- HfZrIr₄Zn₂ in P4/mmm, Ti_Zr, substituted fraction x = 1/4: DFT-r2SCAN energy of substitution -0.2 eV
- ordered Mg₀.₂Cd₀.₈Te in R3m, As_Te (site 5 of 5), substituted fraction x = 1/20: MACE-MPA-0 (machine-learned potential) energy of substitution 0.9 eV
- 4H(b)-TaSe₂, Ni_Ta (site 2 of 2), substituted fraction x = 1/12: DFT-HSE06 (remark: doubtful: it includes the strain energy of another functional's geometry) energy of substitution 2.3 eV
- CaSc2Pt3 in P4/mmm, Cd substituting for Ca, 1 in 4: DFT-r2SCAN energy of substitution 1.0 eV
- Hf₄Zr₃C₂N₅ in Cm, S_C (next to 3 Hf and 3 Zr), substituted fraction x = 1/6: optPBE-vdW (remark: doubtful: it includes the strain energy of another functional's geometry) energy of substitution 0.1 eV
- MgGeO₃ ilmenite, C_Ge, substituted fraction x = 1/8: DFT-HSE06 (remark: doubtful: it includes the strain energy of another functional's geometry) energy of substitution 3.5 eV
- RbLi₂SbBr₆ in R3̄, Cd_Sb, substituted fraction x = 1/4: r2SCAN+rVV10 energy of substitution 0.0 eV
- Hf₂TiSe₂Te₄, Bi_Te (next to 3 Hf) in a sheet, substituted fraction x = 1/12: DFT-HSE06 (remark: doubtful: it includes the strain energy of another functional's geometry) energy of substitution 2.0 eV